First-principles data

Q: What does dielectric-dependent r2SCAN hybrid on r2SCAN geometries give for Zn substituting for Si at the Lomer dislocation in cubic Si in Fd-3m (Burgers vector 1/2⟨110⟩, line along ⟨110⟩, glide plane (001), core structure: 5/7 ring, one defect per 15.4 Å of line) (remark: the same calculation in r2SCAN missed its lab check; may be much too strong, as the cell's other dislocations add to the shear; the crystal between the cell's cores is strongly sheared)?
A: The segregation energy from the bulk (charge state -1) to the dislocation core (charge state -2), Fermi level at mid-gap, sign chosen so that positive means attraction is 1.21 eV.